NZP-type RbHf2(PO4)3: calculated and measured properties

### Density
| source | value | notes |
|---|---|---|
| r2SCAN meta-GGA | 4.57 g/cm³ | calculated |
| expt. | 4.59 g/cm³ | single crystal, directly measured density |
| expt. | 4.62 g/cm³ | single crystal, X-ray density, X-ray diffraction |